Computed values

rhombohedral YOF was studied in r2SCAN meta-GGA, where its theoretical density equals 5.23 g cm⁻³, its energy relative to the most stable decomposition products equals -27 meV atom⁻¹ and its atomisation energy per atom equals 6.81 eV atom⁻¹. As measured, it has a density of 5.23 g/cm³ (rhombohedral, powder, X-ray density, X-ray diffraction).

tetragonal Sm2CdSb4 (P-4m2, #115) was studied in r2SCAN meta-GGA, where its theoretical density equals 7.38 g cm⁻³, its energy relative to the most stable decomposition products equals 22 meV atom⁻¹ and its N(E_F) equals 0.30 per eV per atom.

Within r2SCAN+U, orthorhombic CaMnSnO4 (Pmc21, #26) is found to have a theoretical density of 5.48 g cm⁻³ and an energy relative to the most stable decomposition products of 25 meV atom⁻¹.

Within r2SCAN meta-GGA, tetragonal Sc3NbPd12 (P4/mmm, #123) is found to have a theoretical density of 10.03 g cm⁻³, an energy relative to the most stable decomposition products of 0 meV atom⁻¹, an atomisation energy per atom of 5.01 eV atom⁻¹ and a N(E_F) of 0.26 per eV per atom.

Within r2SCAN+rVV10, AgGeSiP3 (Cc) is found to have a theoretical density of 4.19 g cm⁻³, an energy relative to the most stable decomposition products of 33 meV atom⁻¹ and an atomisation energy per atom of 3.86 eV atom⁻¹.

Within r2SCAN meta-GGA, monoclinic PdPtGe2 (P21/m, #11) is found to have a theoretical density of 11.37 g cm⁻³, an energy relative to the most stable decomposition products of -9 meV atom⁻¹, an atomisation energy per atom of 4.85 eV atom⁻¹ and a N(E_F) of 0.26 per eV per atom.

Within r2SCAN meta-GGA, tetragonal RbNa2AsO4 (I-42m, #121) is found to have a theoretical density of 3.60 g cm⁻³, an energy relative to the most stable decomposition products of 1 meV atom⁻¹ and an atomisation energy per atom of 4.01 eV atom⁻¹.

C49 ZrSi2 was studied in r2SCAN meta-GGA, where its theoretical density equals 4.87 g cm⁻³, its energy relative to the most stable decomposition products equals -2 meV atom⁻¹, its atomisation energy per atom equals 5.66 eV atom⁻¹ and its N(E_F) equals 0.21 per eV per atom. In experiments on it, the density is 4.9 g/cm³ (theoretical density).

tetragonal Ti2VO6 (P42/mnm, #136) was studied in r2SCAN+U, where its theoretical density equals 4.37 g cm⁻³ and its energy relative to the most stable decomposition products equals 21 meV atom⁻¹.

orthorhombic CuCd(AsO4)(OH) (Pnma, #62) was studied in r2SCAN+U, where its theoretical density equals 5.58 g cm⁻³ and its energy relative to the most stable decomposition products equals -22 meV atom⁻¹.

Within r2SCAN meta-GGA, Mn3O4 (I41/amd) is found to have a theoretical density of 4.88 g cm⁻³, an energy relative to the most stable decomposition products of -55 meV atom⁻¹ and an atomisation energy per atom of 5.09 eV atom⁻¹. Experimentally, Mn3O4 (I41/amd) has a density of 4.7 g/cm³ (hausmannite) and a cohesive energy of 3226.6 kJ/mol (enthalpy of atomisation at 298 K).

orthorhombic MgHfB4 (Immm, #71) was studied in r2SCAN meta-GGA, where its theoretical density equals 6.97 g cm⁻³, its energy relative to the most stable decomposition products equals 56 meV atom⁻¹, its atomisation energy per atom equals 6.05 eV atom⁻¹ and its N(E_F) equals 0.19 per eV per atom.

Nd6MgS8 (Fm-3m) was studied in r2SCAN+rVV10, where its theoretical density equals 5.16 g cm⁻³, its energy relative to the most stable decomposition products equals 17 meV atom⁻¹ and its N(E_F) equals 0.22 per eV per atom.

Within r2SCAN+U+rVV10, monoclinic KCu3P3O8F6 (C2/c, #15) is found to have a theoretical density of 3.54 g cm⁻³ and an energy relative to the most stable decomposition products of 30 meV atom⁻¹.

trigonal Ti3Pt2Zn (P-3m1, #164) was studied in r2SCAN meta-GGA, where its theoretical density equals 10.59 g cm⁻³, its energy relative to the most stable decomposition products equals 20 meV atom⁻¹, its atomisation energy per atom equals 5.26 eV atom⁻¹ and its N(E_F) equals 0.55 per eV per atom.

Within r2SCAN meta-GGA, Zr3InH2 (Ama2) is found to have a theoretical density of 6.73 g cm⁻³, an energy relative to the most stable decomposition products of 55 meV atom⁻¹, an atomisation energy per atom of 4.47 eV atom⁻¹ and a N(E_F) of 0.71 per eV per atom.

Within HSE06 hybrid DFT, orthorhombic InGaTe (Imma, #74) is found to have a theoretical density of 5.96 g cm⁻³ and an energy relative to the most stable decomposition products of 107 meV atom⁻¹.

Ba3Nb2O8 (R-3) was studied in r2SCAN meta-GGA, where its theoretical density equals 5.31 g cm⁻³ and its atomisation energy per atom equals 6.37 eV atom⁻¹.

Within r2SCAN meta-GGA, trigonal Ta3C2 (P-3m1, #164) is found to have a theoretical density of 14.76 g cm⁻³, an energy relative to the most stable decomposition products of 24 meV atom⁻¹, an atomisation energy per atom of 8.46 eV atom⁻¹ and a N(E_F) of 0.27 per eV per atom.

Within r2SCAN+U, triclinic CaTa4VO12 (P1, #1) is found to have a theoretical density of 7.31 g cm⁻³ and an energy relative to the most stable decomposition products of 72 meV atom⁻¹.

Within r2SCAN meta-GGA, monoclinic Ni2GaS3 (Cc, #9) is found to have a theoretical density of 4.43 g cm⁻³, an energy relative to the most stable decomposition products of 48 meV atom⁻¹, an atomisation energy per atom of 4.07 eV atom⁻¹ and a N(E_F) of 0.09 per eV per atom.

Y2ZnAl3 (Cmce) (no spin) was studied in r2SCAN meta-GGA, where its theoretical density equals 4.31 g cm⁻³, its atomisation energy per atom equals 3.96 eV atom⁻¹ and its N(E_F) equals 0.474 per eV per atom.

Within r2SCAN meta-GGA, orthorhombic Cr2B3 (Cmcm, #63) is found to have a theoretical density of 5.69 g cm⁻³, an energy relative to the most stable decomposition products of 12 meV atom⁻¹, an atomisation energy per atom of 5.48 eV atom⁻¹ and a N(E_F) of 0.44 per eV per atom. In the lab, it shows a density of 5.6 g/cm³ (theoretical density).

NaZnP (P4/nmm) was studied in r2SCAN meta-GGA, where its theoretical density equals 3.57 g cm⁻³, its energy relative to the most stable decomposition products equals 21 meV atom⁻¹ and its atomisation energy per atom equals 2.52 eV atom⁻¹.